Simulation summary

formula & case & functional & d_avg of the bonds involved in the stretching mode [Å] \\
\hline
hydroxylated α-cristobalite SiO2(101) (single silanols, 4.9 OH/nm²) & band of the O-H stretch of weakly hydrogen-bonded OH bonded to Si (the higher in wavenumber of 2 such; 2 modes per cell) at the reacting site before the step O-H* + Hf(OEt)4 → O-Hf(OEt)3* + EtOH, A_cell = 1.6 nm² & rev-vdW-DF2 & 0.976 \\